Compound, Symmetry, Case, Theory, Remark, Result
"Na–Ru pair (neutral atoms, isolated)", -, "pair energy minus the sum of the isolated-atom energies, lowest state found", scalar-relativistic CCSD(T), not checked against measurements, energy relative to the separated atoms at R = 0.25 Å 5556.7 eV; energy relative to the separated atoms at R = 0.3 Å 3618.5 eV; energy relative to the separated atoms at R = 0.35 Å 2485.6 eV; energy relative to the separated atoms at R = 0.4 Å 1783.2 eV; energy relative to the separated atoms at R = 0.45 Å 1306.6 eV; energy relative to the separated atoms at R = 0.5 Å 954.7 eV
"MoCl5/RuAl(110), clean surface", -, "non-dissociative adsorption, θ = 1.00 nm⁻²", r2SCAN+rVV10, "this method missed its lab check; at best metastable, as a reacted form is lower in r2SCAN+rVV10", adsorption energy E_ads (negative = exothermic) -5.12 eV
a-InGaZnO4 at a low density of 5.24 g/cm³, -, "Ga atom (bonded to 4 O at 1.81 to 1.90 Å) (the higher in coupling of 2 such), no defects, quench #4", LAK on r2SCAN geometries, "such values missed their lab check; a learned potential made the glass; the sign means little, as η is near 1", C_Q(⁷¹Ga) 18.4 MHz
"indium zinc oxide (amorphous, 2 In per 1 Zn)", -, "In atom (bonded to 6 O at 2.05 to 2.42 Å), no defects, quench #1", HSE06 on r2SCAN geometries, "such values missed their lab check, which had only other elements; a learned potential made the glass", ¹¹⁵In quadrupolar coupling constant C_Q -345 MHz
bare Ru(0001), -, "surface Ru atom (bonded to 9 Ru, and to Cl of the adsorbate; level with the adsorbate-free surface's top heavy atom; one of 6 alike) beside reacted GaCl3 (split into ClGa (on Ru) and 2 × Cl (on Ru)), coverage 0.99 per nm²", r2SCAN ΔSCF on r2SCAN+rVV10 geometries, "its lab check passed, but had no case like this; other products may be lower", "Ru 3d5/2 core-level binding energy (CLBE, Fermi-level reference, aligned to one measured peak) 279.74 eV; XPS chemical shift of Ru 3d5/2 from the substrate component -0.25 eV; initial-state Ru 3d5/2 chemical shift referenced to the substrate signal -0.20 eV; relaxation contribution to the Ru 3d5/2 chemical shift with respect to the substrate peak -0.05 eV"
gas-phase dissociation V(OMe)⁻ → V⁻ + OCH3, -, -, ωB97M-V//ωB97X-D3(BJ), not checked against measurements, dissociation energy at 0 K 4.00 eV
(101) surface of α-cristobalite SiO2 with 4.9 single Si-OH groups per nm², -, "reaction O-H* + MoOCl4 → O-MoCl4(OH)*, 1.63 nm² periodic slab, gas held at 10 Pa", transition-state theory on ωB97M-V//r2SCAN+rVV10, r2SCAN+rVV10 missed its lab check on sticking probabilities; a higher saddle may lie on the way; with estimated vibrations, "lg(k/s⁻¹) for the reaction starting from the adsorbed state, 250 °C 4.4"
decomposition of adsorbed RhCl(CO)2 to adsorbed RhCl(CO) and adsorbed CO on Rh(111) with 6.0 preadsorbed H atoms per nm², -, surface cell area 1.01 nm², harmonic transition-state theory on optB88-vdW//rev-vdW-DF2, "the same calculation in rev-vdW-DF2 missed its lab check on clean surfaces' barriers; the saddle has no imaginary mode on a rigid slab; the saddle is mainly another motion than the bond's breaking; may be too fast, as any rise to the separated fragments isn't counted", "decadic logarithm of the forward rate coefficient in s⁻¹ at 200 °C 11.0; decadic logarithm of the forward rate coefficient in s⁻¹ at 300 °C 11.3; decadic logarithm of the forward rate coefficient in s⁻¹ at 400 °C 11.5; base-10 logarithm of the reaction probability per incident gas molecule at 300 °C, if not blocked by the layer 0.0"
monoclinic hafnium dioxide, "P21/c, monoclinic", "Cu_i, charge +2, spin 1/2, about Ci symmetry, nucleus: Hf with 7 O at 2.03 to 2.25 Å, 3.78 Å from the atom with the most spin, mean of 2 alike", PBEsol on HSE06 geometries, hardly checked against measurements for such a metal; the isotropic part lacks core polarization, isotropic component of the ¹⁷⁷Hf hyperfine tensor 1.27 MHz; axial hyperfine constant b of hafnium-177 with A∥ = a + 2b 0.77 MHz
aluminium nitride (AlN), -, "Ni_Al, spin state with total moment 2 μB for defect charge -1 and 1 μB for defect charge -2", r2SCAN + one-dimensional multiphonon theory with HSE06 coupling, "from an extrapolated curve; other routes probably dominate; such values missed their lab check badly, and real capture can be far faster", "electron-capture cross section of the -1 charge state at 300 K, direct multiphonon process 5.1e-19 cm²"
SiH2I2 on the fully Si–H terminated Si(111) surface, -, "non-dissociative adsorption, θ = 0.87 nm⁻²", r2SCAN+rVV10, -, "E_def,surf 0.00 eV; adsorbate distortion energy 0.00 eV; interaction energy of adsorbate and substrate frozen in their adsorbed geometries -0.30 eV; non-local dispersion part of the adsorption energy -0.25 eV; change in zero-point energy upon adsorption 0.01 eV; highest harmonic ν̃ of the adsorbate 2258 1/cm"
orthorhombic iridium triiodide (IrI3), "Fddd, orthorhombic", -, optB88-vdW//rev-vdW-DF2, not checked against measurements, "ΔGf(200 °C) from Ir(s) and I2(g, 1 bar), harmonic approximation -0.163 eV/atom; ΔGf(300 °C) from Ir(s) and I2(g, 1 bar), harmonic approximation -0.101 eV/atom; ΔGf(400 °C) from Ir(s) and I2(g, 1 bar), harmonic approximation -0.040 eV/atom"
Cu atom dissolved interstitially in amorphous TiSi, -, "inserted into the largest voids, then relaxed, average over sites", r2SCAN meta-GGA, this method missed its lab check; a learned potential made the glass; other atoms move most in some hops; single hops understate the barrier to diffusion, "smallest single-jump activation barrier 1.38 eV; solution energy at the saddle point of the lowest-barrier hop, relative to bulk Cu 1.37 eV"
dissociation of adsorbed cyclo[C(CHCH3)CHCHCHCH] into cyclo[C(CHCH2)CHCHCHCH]* and H* on Mo(110), -, -, harmonic transition-state theory on optB88-vdW//rev-vdW-DF2, the same calculation in rev-vdW-DF2 missed its lab check on barriers, "decadic logarithm of the forward rate coefficient in s⁻¹ at 200 °C 9.8; decadic logarithm of the forward rate coefficient in s⁻¹ at 300 °C 10.3; decadic logarithm of the forward rate coefficient in s⁻¹ at 400 °C 10.7; common logarithm of the rate constant of the back reaction in s⁻¹ per site, at 300 °C and unit coverages 3.5; log₁₀ of the surface reaction probability per collision from the gas phase at 300 °C 0.0"
wurtzite ZnO with Mg on 16.7% of the cation sites, -, "(0001) film at -3% biaxial strain, one quasi-random Zn40Mg8O48 cell", DFT (PBEsol), not checked against measurements, "ε⊥^S (static, E ⊥ c) 8.50; static dielectric constant along c at fixed strain 9.13"
gas-phase reaction TiCl3(NMe2) → TiCl2(NMe2) + Cl, -, -, r2SCAN-D4//PBE0-D3(BJ), -, bond dissociation enthalpy at 298 K 426.4 kJ mol⁻¹
gaseous PH2(NEt2), -, name: (diethylamino)phosphine, ωB97X-D3(BJ), -, min. P-H distance (centre to ligand) 1.418 Å; maximum centre-to-ligand P–H distance 1.432 Å; distance between P and N 1.699 Å; θ(H–P–H) 93 deg; minimum bond angle θ(H–P–N) 100 deg; largest ∠H–P–N 102 deg
the gas-phase reaction Ru(EtCp)2 + Si(OH)(NH2)3 → Ru(OSi(NH2)3)(EtCp) + EtCpH, -, second reactant: a molecular model of a silanol on nitride; surface modeled: silicon nitride; EtCpH: 1-ethylcyclopentadiene, ωB97M-V//ωB97X-D3(BJ), "another of the model's groups binds in the highest saddle, which may lie too low", κ_Eck at 100 °C for the highest-lying TS 1; κ_Eck at 200 °C for the highest-lying TS 1; κ_Eck at 300 °C for the highest-lying TS 1; κ_Eck at 400 °C for the highest-lying TS 1
reaction BF(NH3)(g) → B(NH3)(g) + F(g), -, -, CCSD(T)//ωB97X-D3(BJ), not checked against measurements, "bond strength (BDE, 0 K) 7.30 eV"
cubic copper (Cu), "Fm-3m, cubic", "interstitial carbon atom paired with a substitutional phosphorus atom on the copper site, 108 atoms in the defect-free supercell", RPBE on rescaled r2SCAN geometries, not checked against measurements, maximum binding energy among the configurations examined (attraction positive) 0.334 eV
trigonal tantalum heminitride (Ta2N), "P-31m, trigonal", "F_i, in equilibrium with F2 at 1 bar, compound phases excluded", RPBE on rescaled r2SCAN geometries, not checked against measurements, log₁₀ solubility of F (F/host atomic ratio) at 100 °C -9.7; log₁₀ solubility of F (F/host atomic ratio) at 400 °C -7.6; log₁₀ solubility of F (F/host atomic ratio) at 800 °C -6.5
hexagonal SnZnLa, "P63/mmc, hexagonal", -, r2SCAN meta-GGA, -, unit-cell parameter a 4.582 Å; cell parameter along the c axis 17.363 Å
"aqueous conversion of [WF6(H2O)] (capped trigonal prismatic, singlet) to [WF6] (octahedral, singlet)", -, water gained or lost referenced to the liquid, r2SCAN-D4/SMD//B3LYP-D4 with no outer waters, not checked against measurements, standard Gibbs free energy change at 25 °C -3.5 kJ mol⁻¹
one Sb adatom on free-standing monolayer h-BN with a Stone-Wales defect, -, at its energetically most favourable site, r2SCAN+rVV10, the atom heals the defect, "z − z_mid, with z_mid the mid-plane of the sheet 3.48 Å; Bader charge on the Sb atom 0.02 e; local magnetic moment on the Sb atom from Hirshfeld partitioning 2.83 μB; net spin moment 3 μB; distance of closest approach between Sb and N atoms 3.50 Å; distance of closest approach between Sb and B atoms 3.71 Å"
WOCl4 on tetragonal WSi2(112) with Si termination, -, -, RPBE//rev-vdW-DF2, "the same calculation in rev-vdW-DF2 missed its lab check; some starts fell apart, so it may be short-lived", "E_ads (negative if bound) -0.83 eV; formation energy ΔEf with respect to solid tungsten and gaseous HCl, H2O and H2 -2.05 eV"
"amorphous mixed oxide of indium, gallium and zinc in the atomic proportions 1:3:6", -, "Ga atom (neighbours O at 1.82, 1.82, 1.86 and 1.90 Å; nearest metal Zn at 2.93 Å; 6.77 Å from the defect) at an O vacancy holding one H (charge 0; as H on metal; the missing O was bonded to 2 In, 1 Ga and 1 Zn; nearest metals In at 1.9 Å, Zn at 2.0 Å, Ga at 2.6 Å, In at 2.6 Å and Zn at 3.0 Å)", r2SCAN meta-GGA, a learned potential made the glass; this form is never the stable one in HSE06, spin-up minus spin-down s-electron count in the atomic PAW sphere 0.002 electrons; p spin population ρp inside the atom's PAW sphere 0.002 electrons; d-orbital spin population in the atom's PAW sphere 0.000 electrons
hexagonal Ni3Hf, "P63/mmc, hexagonal", r2SCAN-optimized geometry, PBEsol + Boltzmann transport with a constant mean free path, the same calculation in r2SCAN missed its lab check; the mean Hall coefficient's sign depends on the scattering that is assumed; so anisotropic that a polycrystal's value can lie far from the mean, "ordinary RH (B ∥ a, B → 0, 295 K) -4.60 ×10⁻¹⁰ m³/C; ordinary Hall coefficient R0 in the low-field limit (T = 295 K, H ∥ c, negative for electrons) 11.1 ×10⁻¹⁰ m³/C; 295 K ordinary Hall coeff. (low field, avg. over directions, − for electrons, + for holes) 0.631 ×10⁻¹⁰ m³/C"
HOCl + Si(OH)2(GeH3)2 → HCl + Si(OH)2(GeH3)(OGeH3) (in water), -, "in pure water, 1 M undissociated molecules, continuum solvation only", ωB97M-V/C-PCM//B3LYP-D4, checked against only a few measurements, G(products) − G(reactants) at 25 °C -385.3 kJ mol⁻¹
gas-phase ligand-exchange reaction IrF6 + Al(C2H5)3 → Ir(C2H5)F5 + Al(C2H5)2F, -, -, CCSD(T)//ωB97X-D3(BJ), not checked against measurements; strong spin-orbit coupling is left out, heat of reaction ΔH at 298 K -248.6 kJ mol⁻¹
near-interface Ge dangling bond with three Ge–Si back bonds in the SiO2/unstrained Si0.75Ge0.25(001) system, -, "0.5 Å into the Si0.75Ge0.25 from interface 2, total charge 0, reaction: Ge• + H2 → Ge-H + H", r2SCAN + transition-state theory with a kT/h prefactor, "one path at one site in one model; the released atom ends up bonded, not free; the same calculation in HSE06 missed its lab check", log10 of the ZPE-corrected reverse rate constant in s⁻¹ at 125 °C 3.0; log10 of the ZPE-corrected reverse rate constant in s⁻¹ at 400 °C 7.3
second transition state in the aqueous cleavage of the Si-O bond of SiF3-OGe(OH)3 (a cluster model of SiGe's oxide) by F⁻, -, "3 further explicit waters, etchant at 1 mol/L, associative path; at this point: Si-O forms", ωB97M-V/SMD//B3LYP-D4, -, Wiberg index of the scissile Si–O bond to the leaving group 0.64; IAO charge on the central Si atom 2.02 e; IAO atomic charge on the departing O atom -0.97 e; Si-O Wiberg bond order (forming bond) 0.08
near-interfacial nitrogen vacancy in the SiO2/GaN(1-100) system, -, "distance into GaN from interface 2: 0.6 Å, first coordination shell of 3 Ga and 1 Si", HSE06 hybrid DFT, one site in one model; the defect moves or rebonds away from this site, "integrated spin density in charge state +3 0.00 μB; d_min(Ga–Ga) across the vacancy, q = +3 3.07 Å"